Sn in place of one Si atom in the top plane of the Si-terminated ZrSi2(021) surface, axes c < a < b
functional: rev-vdW-DF2
Sn z-coordinate relative to the top atoms of the clean slab (positive towards vacuum): 0.46 Å
off-site relaxation distance of tin: 0.47 Å
distance from the tin atom to its nearest silicon neighbor: 2.70 Å
distance from the tin atom to its nearest zirconium neighbor: 3.07 Å
net charge on tin (Bader partitioning): -0.37 e
maximum host-atom displacement Δr_max: 0.11 Å